Task: estimate the r2SCAN result for an O atom (bonded to 1 In, 1 Ga and 2 Zn; 3.02 Å from the defect) at an O vacancy (charge 0; the missing O was bonded to 1 Ga and 3 Zn; nearest metals Ga at 1.5 Å, Zn at 1.5 Å, Zn at 2.6 Å, Zn at 2.7 Å and Ga at 3.6 Å) in amorphous InGaZnO₄ (a-InGaZnO₄) (remark: not checked against measurements; a learned potential made the glass; with the core hole its sign may differ).
Answer: initial-state O 1s core-level binding energy shift relative to the O average in the defect-free film 0.98 eV and change in the atom's initial-state O 1s binding energy on introducing the defect -0.15 eV

Q: What does rev-vdW-DF2 give for one copper atom on an unsupported 1H-phase TaS₂ monolayer with one sulfur vacancy on the upper side (adsorption from the upper side, relaxed) (remark: the same calculation in r2SCAN+rVV10 missed its lab check)?
A: The height above the mid-plane of the sheet is 1.71 Å.

Task: estimate the ωB97M-V//r²SCAN+rVV10 result for SnF₄ adsorbed on hydroxylated α-cristobalite SiO₂(101) with 4.9 single Si–OH groups per nm² (not dissociated, surface concentration 0.61E14 cm-2) (remark: the same calculation in r2SCAN+rVV10 missed its lab check).
Answer: adsorption energy E_ads (negative = exothermic) -1.58 eV

Task: estimate the rev-vdW-DF2 result for an ordered monolayer of the phosphonic acid C12H24F3O3P (R-PO(OH)2 → RPO3H* + H*, R = 12,12,12-trifluorododecyl, H* on a surface anion) on uncoated Cu₂O(111) substrate (packing density 2.15 molecules/nm², 2 per supercell) (remark: this kind of calculation missed its lab check; such changes were mostly too negative; a non-stoichiometric surface may be more stable; a proton has passed between the heads, so the equation gives their average form; includes a rearrangement of the surface).
Answer: ΔΦ (vacuum level shift, no band bending) -0.21 eV

Task: estimate the scalar-relativistic r²SCAN result for a two-atom system of uncharged H and Ar in free space (energetically most favorable electronic state identified).
Answer: HOMO level at 2 Å separation -6.61 eV, HOMO level at 2.2 Å separation -7.15 eV, HOMO level at 2.4 Å separation -7.51 eV and HOMO level at 2.6 Å separation -7.74 eV

Q: What does r²SCAN-D4/SMD//B3LYP-D4 with no outer waters give for the formation of [Fe(C₇H₃NO₄)(H₂O)₃]⁺ from [Fe(H₂O)₆]³⁺ and C₇H₃NO₄²⁻ in aqueous solution with release of 3 H₂O (ligand, in any protonation state: dipicolinate) (remark: the same calculation in ωB97M-V/SMD missed its lab check; the method's mean absolute error on like measurements is 8.8 log units)?
A: The log₁₀ K_bind (25 °C) is 35.3.

Task: estimate the r²SCAN+rVV10 result for an isolated slab with 6 metal-atom layers built from bulk P42/nmc HfO₂ in the (001) orientation (1 adsorbed HF per face per 25 Å² surface unit cell, indices based on a 3.6 × 3.6 × 5.2 Å unit cell) (remark: not checked against measurements; the film left that phase as it relaxed, and what it became depends on the search; sensitive to the arrangement of H).
Answer: mean bond distance of OH bridging 2 cations on the side with the higher vacuum level 2.14 Å and average Bader charge of OH bonded to 2 cations on the surface with the higher vacuum level -0.67 e

Q: What does harmonic transition-state theory on optB88-vdW//rev-vdW-DF2 give for Mo(NH₂)(CO)_ads → Mo(CO)_ads + NH₂_ads on Mo₂N(001) (β phase, Mo/N surface termination) (remark: the same calculation in rev-vdW-DF2 missed its lab check on barriers)?
A: The log10 of the forward rate coefficient in s⁻¹ at 200 °C is 2.1, the log10 of the forward rate coefficient in s⁻¹ at 300 °C is 4.0, the log10 of the forward rate coefficient in s⁻¹ at 400 °C is 5.4 and the log10 of the reverse rate constant in s⁻¹ at 300 °C, per site at unit coverages is 10.0.

Q: What does HSE06 ΔSCF give for a Si atom (bonded to 3 O at 1.62 to 1.65 Å; 1.4 Å from the defect's centre; 3.1 Å into the amorphous SiO2 from the interface at the C face (000-1) of 4H-SiC) at an O vacancy (charge 0; 3.8 Å into the amorphous SiO2 from the interface at the C face (000-1) of 4H-SiC) in a stack of SiO2 on the polar faces of 4H-SiC (remark: atoms' shifts narrowly missed their lab check; one small model of the interface; the frozen core made Si's shifts 12% too large in test molecules; includes this model's interface dipole)?
A: The ΔBE(Si 2p) vs. the interior average of defect-free 4H-SiC is 1.82 eV.

Q: What does r²SCAN molecular dynamics give for a recoiling Si atom in Si [Fd-3m] (bonded to 4 Si, 144-atom cell at 0 K, kicked along [0.78 0.26 1], 25° from pointing at a bonded neighbour, on a line that passes 0.9 Å from the Si atom 3.7 Å ahead)?
A: The peak kinetic energy of any non-PKA atom (18.8 eV recoil) is 7.8 eV and the peak kinetic energy of any non-PKA atom (20.6 eV recoil) is 8.4 eV.

Q: What does ωB97M-V//ωB97X-D3(BJ) give for the dissociation of MnH(CO)₄⁻ into Mn(CO)₄⁻ and H in the gas phase (remark: not checked against measurements; far from the other functionals; the double hybrid and the other functionals disagree)?
A: The D(0 K) is 2.89 eV.

Q: What does r2SCAN give for wurtzite AlN alloyed with In at 33.3% of the cation sites ((0001) film, +1% biaxial strain, one Al₃₂In₁₆N₄₈ SQS, lowest-barrier unconstrained switching path found, 48 f.u.) (remark: not checked against measurements)?
A: The barrier height for polarization switching is 83.4 meV per formula unit.

Q: What does rev-vdW-DF2 give for the dissociation step *SiH(CH₃)₂ → *SiHCH₃ + *CH₃ on the (110) facet of Mo?
A: The length of the breaking Si-C bond in the transition state is 2.36 Å, the ν_imag of the transition state (magnitude, slab frozen) is 203 cm⁻¹, the q_Bader(ads) at the TS is -0.59 e and the zero-point vibrational energy correction to the forward reaction barrier is -0.06 eV.

Q: What does RPBE give for an O dangling bond (backed by one Ge) near the interface of GeO2 on Ge(001) (5.0 Å into the amorphous GeO2 from interface 2, total charge 0, reaction: O-H + H′2 → O-H′ + HH′) (remark: one path at one site in one model; not checked against measurements)?
A: The forward energy barrier is 2.74 eV, the activation energy for the reverse reaction, E_a,r is 2.74 eV and the energy change of the reaction (products minus reactants) is 0.00 eV.

Task: estimate the ωB97M-V//r²SCAN+rVV10 result for CH₄/hydroxylated m-ZrO₂(-111), bridging OH density 4.5 nm⁻² (not dissociated, surface concentration 0.75E14 cm-2) (remark: not checked against measurements).
Answer: adsorption energy E_ads (negative = exothermic) -0.30 eV

Q: What does transition-state theory on HSE06-D3(BJ)//r²SCAN+rVV10 (no better than guessing on published processes) give for the initial uptake of tricarbonyl(trimethylenemethane)ruthenium after the inhibitor 3-hexyne (100 Pa; a full layer wherever it stays) on a-MoO₃ (4.1 OH/nm², model of Mo native oxide) vs. a-SiO₂ (4.1 OH/nm²) (under 10 Pa of precursor) (remark: r2SCAN+rVV10 missed its lab check on sticking probabilities; first steps on ideal surfaces, not a film's selectivity; one patch of a glass that a learned potential made; the reference surface relaxed to a lower form; the slab has a lower form; this approach missed its lab check on selectivity; uptake on oxidised Mo is rough)?
A: The log10 of the uptake rate on oxidised Mo over that on SiO₂ at 150 °C is 2.9.

Task: estimate the one-shot HSE06 on r²SCAN+rVV10 orbitals and geometries result for a freestanding (010)-oriented brookite (Pbca) TiO₂ film 3 cation layers thick (indices defined for lattice constants 9.2, 5.4, 5.1 Å, nothing adsorbed) (remark: not checked against measurements; these methods wrongly put other TiO2 phases below rutile).
Answer: energy relative to bulk rutile (P42/mnm) 385.3 meV per cation and E_bulk(parent crystal) − E_bulk(rutile, P42/mnm) -42.7 meV per cation

Task: estimate the HISS result for a P–H defect pair (P_Si–Hᵢ) in 4H-carborundum [P6₃mc] (at a hexagonal (h) Si lattice site, total spin moment 0 μB in the +2 charge state and 1 μB in the +1 charge state, a metastable rather than ground state in the +2 charge state) (remark: one charge is never the lowest (negative U); the pair isn't bound at some charges; such values missed their lab check).
Answer: vertical absorption energy for exciting an electron from the defect at charge +1 to the conduction band 3.29 eV and vertical PL energy, valence band hole captured by the defect at q = +1 0.39 eV

Task: estimate the LAK on r²SCAN geometries result for an O atom (bonded to 2 In, 1 Ga and 1 Zn; 3.15 Å from the defect) at interstitial H (charge -1; as a hydroxyl; nearest metals Zn at 2.5 Å, In at 2.7 Å, In at 2.8 Å, Ga at 2.9 Å and Zn at 2.9 Å) in amorphous In-Ga-Zn oxide (In:Ga:Zn = 2:2:1) (remark: such values missed their lab check; a learned potential made the glass; it may ionize in a larger cell; metals trap two of the electrons, and in HSE06 such forms are almost never as stable as charge +1; includes a lasting rearrangement of the glass).
Answer: ¹⁷O QCC (C_Q) 1.10 MHz

Task: estimate the PBE0-D3(BJ)/SMD//B3LYP-D4 result for In silicate In-O bond cleavage by HF (In(OH)₂(H₂O)-OSi(OH)₃ cluster, water as solvent) (with 3 extra explicit water molecules and 1 M etchant, route where the new group first attaches to the metal) (remark: this method missed its lab check; the metal has fewer neighbors than in many solids, so may react far more easily than its film; the metal may hold too few waters; ωB97M-V's barriers on metals are below measured ones; forms with a further bridge, which can be much lower, were left out).
Answer: ΔG‡(25 °C, largest rise from reactants or any earlier minimum) 28.0 kJ/mol and lg(k/s⁻¹) per bond from Eyring theory at 25 °C and c(etchant) = 1 mol/L 7.9

Task: estimate the PBE0-D3(BJ)/SMD//B3LYP-D4 result for the aqueous-phase H₂O₂ oxidation of the Si(SiH₃)₂(OH)-SiH₃ cluster model of Si at its Si-Si bond (1 further explicit water, etchant at 1 mol/L, multistep oxidation) (remark: this method missed its lab check).
Answer: ΔG‡(25 °C, largest rise from reactants or any earlier minimum) 116.2 kJ/mol and lg(k/s⁻¹) per bond from Eyring theory at 25 °C and c(etchant) = 1 mol/L -7.6

Task: estimate the r²SCAN+rVV10 result for the reaction HfCl4 → HfCl3* + Cl* (dissociative adsorption) on bare Rh(111) (0.99 nm² cell) (remark: r2SCAN+rVV10's magnetism here may be an artefact).
Answer: TS bond length of the Hf–Cl bond that is cleaved 3.09 Å and lower bound on the imaginary vibrational wavenumber of the transition state 34 cm⁻¹

Q: What does harmonic transition-state theory on rev-vdW-DF2 give for the reaction MoO2Cl2* + H* → MoO2Cl* + HCl* on Si-terminated tetragonal MoSi2(112) precovered with 7.3 H per nm² (1.24 nm² surface supercell) (remark: this method missed its lab check on clean surfaces' barriers; the surface itself rearranges; the layer rearranges into a higher form than its reference, and a lower one may exist; an adsorbed state may be short-lived; it may split as it lands; the barrier may be far too high, as the path may not begin at the reactant's lowest pose; may be too fast, as any rise to the separated fragments isn't counted)?
A: The log10 k_fwd (s⁻¹ per site, unit coverages) at 200 °C is -13.9, the log10 k_fwd (s⁻¹ per site, unit coverages) at 300 °C is -9.2 and the log10 k_fwd (s⁻¹ per site, unit coverages) at 400 °C is -5.8.

Q: What does CCSD(T)//PBE0-D3(BJ) give for the gas-phase reaction Ge(OtBu)2 → Ge(OH)(OtBu) + Me2C=CH2 (remark: not checked against measurements)?
A: The enthalpy of activation at 298 K (one step) is 239.6 kJ/mol.